Measurements on Tb3CuSnS7 (P63) find a density of 5.79 g/cm³ (hexagonal, calculated from X-ray cell). r²SCAN predicts that Tb<sub>3</sub>CuSnS<sub>7</sub> (P6<sub>3</sub>, #173) (remark: 4f levels left out) has an E<sub>hull</sub> of 1 meV per atom, a density of 5.69 g/cm3 and a formation energy per atom including spin-orbit coupling of -1.671 eV/atom.